DFT results

## Pb3CrO4F (#140)
PBE+U results
enthalpy of formation: -1.65 eV per atom

## SnSi3C2Ge2 (#156)
rev-vdW-DF2 results
enthalpy of formation: 0.18 eV per atom

## barium aluminum niobate (Ba2AlNbO6) (#225)
GGA-PBE results
calculated minimum direct energy gap: 3.022 eV

## La2CoZrO6 (lanthanum cobalt zirconium oxide) (#225)
GGA-PBE results
remark: not the ground state; doubtful: the run may have ended in a false, metastable or unconverged electronic or spin state
volume: 13.2 Å³/atom